film of ZnSe(100) on BaSrTi2O6(110) [perovskite (100)], fit 2 by r2SCAN+rVV10 -> work of separation 1.12 J/m², shortest distance across 1.93 Å, interface dipole 0.220 eV
film of Te(10-10) on Ge2Sb2Te5(0001) by r2SCAN+rVV10 -> work of separation 0.244 J/m², shortest distance across 3.42 Å, interface dipole -0.0234 eV
WSi3 on a HfSiO4 substrate by DFT-r2SCAN (remark: a learned potential made the glass; this method failed a lab check: effective work function on HfO₂) -> effective work function 4.38 eV
film of TiS3(001) on GaAs(110) by r2SCAN+rVV10 -> work of separation 0.254 J/m², shortest distance across 3.37 Å, interface dipole 0.0454 eV
GaP(100) on a Sr4P2O(001) substrate by r2SCAN+rVV10 with HSE06 band edges -> valence offset (film less substrate) 0.273 eV, conduction offset (film less substrate) 0.581 eV
TiS3(10-1) on a CdTe(110) substrate by r2SCAN+rVV10 with HSE06 band edges -> valence offset (film less substrate) -0.106 eV, conduction offset (film less substrate) -0.311 eV
film of HfIr3(100) on AlTi4N3(0001) by r2SCAN+rVV10 -> work of separation 6.42 J/m², shortest distance across 2.39 Å, contact potential 0.301 eV
film of PtSn(10-11) on monoclinic Ga2O3(100) by r2SCAN+rVV10 -> shortest distance across 2.23 Å, interface dipole 0.326 eV
film of TaO2(100) on Cu2CdSnTe4(101) by r2SCAN+rVV10 (remark: this method failed a lab check: work of separation) -> work of separation 0.664 J/m²
film of In(101) on Ta5Si3(101) by r2SCAN+rVV10 -> work of separation 2.56 J/m², shortest distance across 2.86 Å, contact potential 0.0662 eV
Im-3m Ta(110) on P4/nmm LaOCl(001) by r2SCAN+rVV10 -> shortest distance across 2.54 Å, interface dipole 1.23 eV
I4/mmm MoSi2(110) on F-43m ZnSe(110) by r2SCAN+rVV10 with HSE06 band edges (remark: this method failed a lab check: a barrier's change between two metals on one substrate) -> electron barrier 0.966 eV, hole barrier 1.38 eV
film of Nb(110) on CaCO3(0001) by r2SCAN+rVV10 (remark: this method failed a lab check: work of separation) -> work of separation 1.41 J/m²
1L-BiOBr in contact with Re(10-10) by r2SCAN+rVV10 -> unrelaxed work of separation 0.635 J/m², spacing 2.66 Å, work function of the contact 4.81 eV, change of vacuum level on adding the sheet -0.427 eV
film of Au(100) on GeS(100), fit 2 by r2SCAN+rVV10 -> shortest distance across 2.51 Å, interface dipole 0.847 eV
Zn3P2(100) on a Cu3NbS4(110) substrate, fit 2 by r2SCAN+rVV10 with HSE06 band edges -> valence offset (film less substrate) 1.55 eV, conduction offset (film less substrate) 0.141 eV